Simulation summary

HSE06+D3(BJ) predicts that AsSeBr in P2<sub>1</sub>/m has a B<sub>0</sub> of 26 GPa.

LDA gives Pb4SSeTe2 in R-3m, no. 166 a B<sub>0</sub> of 55 GPa.

MACE-MPA-0 (machine-learned potential) predicts that Mo<sub>2</sub>WH<sub>3</sub> in Cmcm has a B<sub>0</sub> of 310 GPa.

PBEsol gives HfRuVSi<sub>2</sub> in I-4m2 a B<sub>0</sub> of 174 GPa.

PBEsol gives MgCdZn<sub>2</sub>S<sub>4</sub> in Cm a B<sub>0</sub> of 68 GPa.

PBEsol gives K2RhO2F in P-3m1 a B<sub>0</sub> of 96 GPa.

SevenNet-0 (machine-learned potential) predicts that Mg<sub>2</sub>ScTi<sub>3</sub>C<sub>2</sub>Sn<sub>2</sub> in Fmmm has a B<sub>0</sub> of 134 GPa.

PET-MAD-S 1.6 (machine-learned potential) gives Mg<sub>4</sub>Pt<sub>2</sub>SnGe in P-6m2 a B<sub>0</sub> of 89 GPa.